* orthorhombic O₉P₂SrV₂ (space group No. 62), (100) slab, terminated by Sr over O, half a plane of O and P, from the bulk band edges: r2SCAN+U electron affinity (EA) 1.93 eV
* triclinic BLaN₂ (space group No. 2), (11̄0) slab, terminated by half a plane of N over B: r2SCAN meta-GGA occupied surface-state energy referenced to the valence band top 0.43 eV, energy separation of unfilled surface states below the conduction-band bottom 0.51 eV, azimuthally averaged tensile surface stress -0.1 N/m
* Zr(O₀.₈₇₅S₀.₁₂₅)₂ (space group No. 14), random alloy: r2SCAN meta-GGA (remark: The cell didn't keep the structure that is given, since its atoms moved up to 1.0 Å from their sites, so its values are those of a distorted form) V/N 12.9 Å^3/atom
* CuCd2(PO4)2 (space group P-1), (001) surface, ending in O over O and Cd, from the bulk band edges: HSE06 hybrid DFT electron affinity (EA) 3.55 eV